Simulation summary

| Compound | Symmetry | Case | Functional | Remark | ²⁷Al isotropic hyperfine coupling constant [MHz] | b(²⁷Al) = (A_∥ − A_iso)/2 [MHz] |
|---|---|---|---|---|---|---|
| theta-alumina | #12 | Ga_{Al}–Hf_{Al} center, charge 0, spin 1/2, on the Al site with 4 O at a mean 1.77 Å and the Al site with 6 O at a mean 1.93 Å, about C1 symmetry, nucleus: Al with 6 O at 1.80 to 2.01 Å, 4.42 Å from the atom with the most spin | DD-PBE0 on HSE06 geometries | this charge is never the stable one; the isotropic part lacks core polarization | 30.3 | 1.78 |
| wurtzite AlN | P63mc | C on N's site next to Ge on Al's site, charge -1, spin 1/2, about Cs symmetry, nucleus: Al with 4 N at 1.88 to 1.90 Å, 5.23 Å from the atom with the most spin, mean of 2 alike | DD-PBE0 on HSE06 geometries | this charge is never the stable one; the isotropic part lacks core polarization | 11.6 | 0.43 |